DFT results

compound & space group & method & real part of the relative permittivity at 633 nm & imaginary part of the dielectric function at 633 nm \\
\hline
YPd4Ge12 & Im-3, cubic & r²SCAN & 1.1 & 24 \\